Calculated properties

G0W0@ωB97X-D3(BJ)//ωB97X-D3(BJ) predicts that gaseous Cu(nacnac)(NCMe) (name: (acetonitrile)(N,N'-dimethyl-2,4-pentanediiminato)copper) (remark: not checked against measurements) has a binding energy of occupied level 31 counted down from the HOMO, degenerate levels counted once of 24.6 eV, a binding energy of occupied level 32 counted down from the HOMO, degenerate levels counted once of 27.5 eV and a binding energy of occupied level 33 counted down from the HOMO, degenerate levels counted once of 28.5 eV.
G0W0@ωB97X-D3(BJ)//ωB97X-D3(BJ) gives gaseous Ru(C6H6)(cod) (name: (benzene)(1,5-cyclooctadiene)ruthenium) (remark: not checked against measurements) a binding energy of occupied level 31 counted down from the HOMO, degenerate levels counted once of 26.8 eV.
G0W0@ωB97X-D3(BJ)//ωB97X-D3(BJ) gives gaseous Co(NH2)(iPr-amd) (name: amido(N,N'-diisopropylacetamidinato)cobalt) (remark: not checked against measurements) a binding energy of occupied level 31 counted down from the HOMO, degenerate levels counted once of 14.2 eV, a binding energy of occupied level 32 counted down from the HOMO, degenerate levels counted once of 14.3 eV, a binding energy of occupied level 33 counted down from the HOMO, degenerate levels counted once of 14.6 eV, a binding energy of occupied level 34 counted down from the HOMO, degenerate levels counted once of 14.7 eV, a binding energy of occupied level 35 counted down from the HOMO, degenerate levels counted once of 15.0 eV and a binding energy of occupied level 36 counted down from the HOMO, degenerate levels counted once of 15.1 eV.